Simulation summary

Compound  Space group  Theory  Magnetic moment per atom [μB/atom]
As$_{2}$HgNa$_{2}$Ra$_{3}$S$_{2}$  P$\bar{3}$m1  r2SCANh  0.00
HfN$_{5}$Sc$_{5}$  C2/m  r2SCAN+rVV10  0.00